Simulation summary

## HCOOH* → CHOH* + O* step on ruthenium(0001) carrying 3.1 preadsorbed N,N'-dimethylacetamidinate (Me-amd) ligands per nm², 1.59 nm² cell, Me-amd: N,N'-dimethylacetamidinate
r2SCAN+rVV10//rev-vdW-DF2 results
remark: the same calculation in rev-vdW-DF2 missed its lab check on clean surfaces' barriers
intrinsic activation energy of the surface step, from the adsorbed reactant: 0.80 eV
transition-state energy relative to the gas-phase reactant: 0.22 eV

## reaction Ir(acac)* → Ir(CH3C(O)CHC(CH2)O)* + H* on Ir(100), acac: acetylacetonate
r2SCAN+rVV10//rev-vdW-DF2 results
remark: the same calculation in rev-vdW-DF2 missed its lab check
intrinsic activation energy of the surface step, from the adsorbed reactant: 0.57 eV

## dissociation of adsorbed HCHO into adsorbed HCO and H on Cl-precovered Rh(111) (6.0 Cl atoms per nm²), 1.01 nm² cell
r2SCAN+rVV10//rev-vdW-DF2 results
remark: the same calculation in rev-vdW-DF2 missed its lab check on clean surfaces' barriers; the slab's lower magnetic state isn't used
intrinsic activation energy of the surface step, from the adsorbed reactant: 0.17 eV
reverse barrier height, E_b,rev, from products at infinite separation on the surface: 0.81 eV
transition-state destabilisation relative to the clean surface, both energies referenced to the gas (positive = less stable): 0.62 eV

## reaction SiClN(C(CH3)(NCH3))(CH3)* ⟶ SiN(C(CH3)(NCH3))(CH3)* + Cl* on a NiSi(010) slab terminated by Ni and Si (cell axes ordered b < a < c)
rev-vdW-DF2 results
remark: this method missed its lab check
intrinsic activation energy of the surface step, from the adsorbed reactant: 0.40 eV

## HCO_ad → CH_ad + O_ad on the (010) facet of ScSi terminated by both Sc and Si (axis lengths c < a < b)
rev-vdW-DF2 results
remark: this method missed its lab check
intrinsic activation energy of the surface step, from the adsorbed reactant: 0.74 eV

## elementary step CH2C(CH2)NCCH2* → CH2CNCCH2* + CH2* on CoSi2(110) with mixed Co/Si termination
r2SCAN+rVV10//rev-vdW-DF2 results
remark: the same calculation in rev-vdW-DF2 missed its lab check
intrinsic activation energy of the surface step, from the adsorbed reactant: 1.38 eV

## dissociation of adsorbed MoO2Cl2 into adsorbed MoO2Cl and Cl on Si-precovered Mo(321) (5.4 Si atoms per nm²), 1.11 nm² cell
rev-vdW-DF2 results
remark: this method missed its lab check on clean surfaces' barriers; it may split as it lands; the barrier may be too high, as the path starts above the reactants' lowest state
intrinsic activation energy of the surface step, from the adsorbed reactant: 0.59 eV

## surface step Al(N(CH3)2)(EtCp)* → Al(EtCp)* + N(CH3)2* on the Al/Ru-terminated RuAl(110) surface
r2SCAN+rVV10//rev-vdW-DF2 results
remark: the same calculation in rev-vdW-DF2 missed its lab check; an adsorbate's ring lies on the surface, and has nearly left its metal; the slab's lower magnetic state isn't used
intrinsic activation energy of the surface step, from the adsorbed reactant: 0.89 eV